DFT results

According to r²SCAN, SrCu2SnSb2 [P-3m1] has an a of 4.474 angstrom and a unit-cell edge length c of 8.589 angstrom.